Sb<sub>4</sub>Te<sub>3</sub> (R-3m, #166) by MS-B86bl -> E<sub>form</sub> -0.08 eV per atom
AuCu<sub>2</sub>Ba<sub>4</sub> (P-1, #2), chemically ordered, P-1 by r2SCAN -> density of states within about 0.4 eV of the Fermi energy 0.800 states/eV per atom, total energy with respect to the C2/m-ordered phase -14.92 meV/atom
Fe<sub>2</sub>Ca<sub>6</sub>O (Fm-3m, #225) by PET-OMat-S (machine-learned potential) -> lowest optical-branch frequency at the BZ center (negative for an imaginary mode) -33.53 1/cm
Zn<sub>4</sub>N (Pm-3m, #221) by HSE06 -> density of states within about 0.2 eV of the Fermi energy 0.245 states/eV per atom